Simulation summary

CaAl2 (P6/mmm), started as P6/mmm by vdW-DF-cx -> elastic tensor component C13 29.99 GPa, elastic tensor component C33 50.28 GPa, elastic tensor component C44 48.00 GPa, Poisson's ratio (Voigt–Reuss–Hill average) 0.169, polycrystalline longitudinal sound velocity 6.747 km/s, speed of sound (shear waves, polycrystal) 4.260 km/s
GaAl3S6 (R3) by PBE -> elastic tensor component C13 50.10 GPa, elastic tensor component C33 169.1 GPa, elastic tensor component C44 38.17 GPa, Poisson's ratio (Voigt–Reuss–Hill average) 0.288, polycrystalline longitudinal sound velocity 6.945 km/s, speed of sound (shear waves, polycrystal) 3.791 km/s
GaAl3P2Sb2 (P-4m2) by r²SCAN+D3(BJ) -> elastic tensor component C13 54.20 GPa, elastic tensor component C33 106.6 GPa, elastic tensor component C44 50.18 GPa, Poisson's ratio (Voigt–Reuss–Hill average) 0.265, empirically estimated Vickers hardness 6.164 GPa, polycrystalline longitudinal sound velocity 5.705 km/s
InGa2YN4 (P-42m) by PBE -> elastic tensor component C13 111.7 GPa, elastic tensor component C33 192.4 GPa, elastic tensor component C44 60.15 GPa
PbSb2O6 (R3) by PBEsol -> elastic tensor component C13 21.18 GPa, elastic tensor component C33 151.4 GPa, elastic tensor component C44 31.55 GPa, Poisson's ratio (Voigt–Reuss–Hill average) 0.294, polycrystalline longitudinal sound velocity 3.653 km/s, speed of sound (shear waves, polycrystal) 1.974 km/s
LiCu2 (P-3m1) by PBEsol -> elastic tensor component C13 33.39 GPa, elastic tensor component C33 177.0 GPa, elastic tensor component C44 23.66 GPa, Poisson's ratio (Voigt–Reuss–Hill average) 0.324, polycrystalline longitudinal sound velocity 4.742 km/s, speed of sound (shear waves, polycrystal) 2.421 km/s
CaNaO2 (P4/mmm) by PBEsol -> elastic tensor component C13 39.12 GPa, elastic tensor component C33 168.7 GPa, elastic tensor component C44 20.81 GPa, Poisson's ratio (Voigt–Reuss–Hill average) 0.315, polycrystalline longitudinal sound velocity 6.583 km/s, speed of sound (shear waves, polycrystal) 3.424 km/s
ZrMoN2 (P-6m2) by WC -> elastic tensor component C13 124.1 GPa, elastic tensor component C33 535.1 GPa, elastic tensor component C44 78.89 GPa, Poisson's ratio (Voigt–Reuss–Hill average) 0.372, polycrystalline longitudinal sound velocity 6.956 km/s, speed of sound (shear waves, polycrystal) 3.138 km/s